First-principles data

When an O vacancy with added H near the interface of amorphous ZrO2 on amorphous SiO2 (1.2 Å into the amorphous ZrO2 from interface 1) is calculated with HISS (remark: one site in one model; the defect moves or rebonds away from this site; a lower structure may be missing; the passivant doesn't stay bonded at the defect; includes a wider rearrangement of the stack; an unsure charge correction; its depth differs with its charge; not checked against measurements), the passivation reaction energy (negative if exothermic) exchanging atoms with H2 molecules (Fermi level at mid-gap of amorphous ZrO2) is -1.31 eV.

When C on O's site with added H near the interface of amorphous Al2O3 on bixbyite In2O3(001) (0.4 Å into the amorphous Al2O3 from interface 1) is calculated with hybrid DFT (HSE06) (remark: one site in one model; the defect moves or rebonds away from this site; the passivant doesn't stay bonded at the defect; a nearby site is lower; a lower state of another sort isn't counted; includes a wider rearrangement of the stack; an unsure charge correction; its depth differs with its charge; not checked against measurements), the passivation reaction energy (negative if exothermic) exchanging atoms with H2 molecules (Fermi level at mid-gap of bixbyite In2O3) is -1.77 eV.

When a Si dangling bond (backed by three Si, a model of the Pb1 centre) with added H near the interface of SiO2 on Si(001) (model 2) (1.1 Å into the Si from interface 2) is calculated with HISS (remark: one site in one model; a lower structure may be missing; the same calculation in HSE06 missed its lab check), the passivation reaction energy (negative if exothermic) exchanging atoms with H2 molecules (Fermi level at mid-gap of Si) is -1.11 eV.

When a germanium dangling bond with three germanium neighbors after hydrogen addition, close to the interface of GeO2 with Ge(001) (0.8 Å deep in Ge, measured from interface 1) is calculated with hybrid DFT (HSE06) (remark: one site in one model; a lower structure may be missing; not checked against measurements), the passivation reaction energy (negative if exothermic) exchanging atoms with H2 molecules (Fermi level at mid-gap of Ge) is -0.49 eV.